According to r2SCAN meta-GGA, a Si_3≡C• defect near the interface of SiO2 on the polar faces of 4H-SiC (0.8 Å into the 4H-SiC from interface 2, the C face, (000-1), of 4H-SiC against SiO2, total charge +1, reaction: C-H → bare C + H in a nearby bond) (remark: one path at one site in one model; the same calculation in HSE06 missed its lab check) has an energy of the transition state relative to the neutral passivated site alone and a hole at the valence edge of 4H-SiC of 3.42 eV and an energy of the final state relative to the neutral passivated site alone and a hole at the valence edge of 4H-SiC of 2.65 eV.
According to ωB97M-V/C-PCM//B3LYP-D4 with no outer waters and a literature proton hydration energy, the loss of H⁺ from the NH3OH⁺ cation to give neutral NH2OH in water (ligand, in any protonation state: hydroxylamine) (remark: the same calculation in ωB97M-V/SMD missed its lab check) has a −log₁₀ Ka (T = 25 °C) of -1.7.
According to harmonic transition-state theory on rev-vdW-DF2, the reaction SiH3F* → SiH3* + F* on Si/Ti-terminated C54-TiSi2(131) (axes a < b < c) (remark: this method missed its lab check on barriers) has a 200 °C forward rate constant, log10(k/s⁻¹) of 10.4, a 300 °C forward rate constant, log10(k/s⁻¹) of 10.8, a 400 °C forward rate constant, log10(k/s⁻¹) of 11.1, a log10 of the reverse rate coefficient in s⁻¹ per surface site at 300 °C, for unit coverages of the reacting species of 1.4 and a log10 γ at 300 °C, γ = reaction probability per gas-surface collision of 0.0.
At the r2SCAN meta-GGA level, magnesium impurity at the CSL Σ3 (112)[1-10] symmetric tilt boundary in face-centred cubic copper (one solute atom per 0.63 nm²) (remark: not checked against measurements) shows a free-surface segregation energy, ΔE_seg^FS, relative to substitutional solute in bulk Cu, with the solute where cleavage leaves it (negative = segregation favored) of -0.42 eV.
According to r2SCAN+rVV10//rev-vdW-DF2, the reaction Mo((CH3)3CN)2(N(CH3)2)2* + O* → Mo((CH3)3CN)2(CH3NCH2)(N(CH3)2)* + OH* on Mo(110) precovered with 4.6 O per nm² (1.75 nm² cell) (remark: the same calculation in rev-vdW-DF2 missed its lab check on clean surfaces' barriers; the clean surface's cell may differ in width) has a transition-state destabilisation relative to the clean surface, both energies referenced to the gas (positive = less stable) of 0.86 eV.
At the DFT (PBEsol) level, O atoms randomly occupying interstitial sites in ruthenium monosilicide in Pm-3m, no. 221 (2.8 per 100 lattice sites) shows a minimum O–O nearest-neighbor distance of 3.45 Å, a closest O···Ru contact of 2.01 Å, a closest O···Si contact of 1.73 Å, a minimum Ru–Ru nearest-neighbor distance of 2.73 Å, a closest Ru···Si contact of 2.31 Å and a minimum Si–Si nearest-neighbor distance of 2.55 Å.
According to r2SCAN meta-GGA, an In atom (bonded to 5 O; to 6 O without the defect; 3.66 Å from the defect) at an O vacancy (charge +2; the missing O was bonded to 2 In and 2 Zn; nearest metals Zn at 2.1 Å, In at 2.1 Å, In at 2.5 Å, Zn at 2.7 Å and Zn at 3.3 Å) in amorphous 1:1:2 indium-gallium-zinc oxide (remark: such values missed their lab check, which had only other elements; a learned potential made the glass) has a ¹¹⁵In nuclear quadrupole coupling constant (C_Q) of -150 MHz and an EFG asymmetry parameter η of 0.61.
At the HSE06 hybrid DFT level, an O vacancy (charge +1; the missing O was bonded to 2 Ga and 1 Zn; nearest metals Ga at 1.9 Å, Zn at 2.2 Å, Ga at 2.9 Å, Ga at 3.0 Å and Ga at 3.6 Å) in amorphous GaZnO_x (Ga/Zn = 1/1) (remark: not checked against measurements; a learned potential made the glass) shows a relative energy referenced to the average of the two adjacent charge states (if positive, not stable at any Fermi level) of 1.09 eV.
At the r2SCAN+rVV10 with PBEsol's Born charges and ε∞ level, rock-salt MgO with 2 Be for Mg in 16 formula units (one quasi-random cell, (111) film at -1% biaxial strain, space group P1, pseudocubic axes a ≤ b ≤ c, single domain at 0 K and fixed strain) (remark: this method missed its lab check; r2SCAN+rVV10 misses the rise in permittivity seen in real (Be,Mg)O films) shows a min. principal dielectric constant (static) of 8.92, an intermediate principal component of the diagonalized static dielectric tensor of 9.66 and a maximum static dielectric eigenvalue ε_max of 10.0.
At the scalar-relativistic PBE0 level, the V–Re pair (neutral atoms, isolated) (lowest electronic state found, classical scattering by the repulsive part of the potential, by centre-of-mass energy) (remark: not checked against measurements) shows a diffusion cross section at 100 eV of 3.82 Å², a diffusion cross section at 300 eV of 2.57 Å², a diffusion cross section at 1000 eV of 1.51 Å² and a diffusion cross section at 3000 eV of 0.820 Å².
At the r2SCAN on r2SCAN+rVV10 geometries level, an unsupported 7-cation-layer HfO2 (011) slab cleaved from the monoclinic P21/c phase (bare) (remark: not checked against measurements) shows a surface energy per unit area (mean of both faces) of 1.9 J m⁻², a total energy relative to the bulk m-phase (P21/c) of 634.1 meV per cation and an unsigned vacuum potential jump ΔV_vac between opposite faces of 0.49 eV.
According to PBEsol ΔSCF on HSE06 geometries, an O atom (bonded to 1 H at 0.99 Å, 1 Ga at 1.88 Å and 1 In at 2.23 Å; bonded to the added H; 3.8 Å into the amorphous InGaZnO4 from the interface) at interstitial H (charge +1; 4.7 Å into the amorphous InGaZnO4 from the interface) in a stack of Al2O3 on InGaZnO4 (both amorphous) (remark: atoms' shifts narrowly missed their lab check; one small model of the interface; includes a wider rearrangement of the stack) has a final-state term in ΔEB(O 1s), taking the interior mean of the defect-free amorphous InGaZnO4 as zero of 0.86 eV.